First-principles data

At the rev-vdW-DF2 level, an ordered monolayer of the thiol C2H6S (R-SH → RS* + H*, R = ethyl, H* on a surface anion) on bare anatase TiO2(101) (5.17 molecules per nm², 2 per cell) (remark: this kind of calculation missed its lab check; protons moved, so the layer isn't quite the equation's product) shows a monolayer thickness d between the uppermost atoms of the uncoated substrate and of the molecules, neglecting H of 4.1 Å.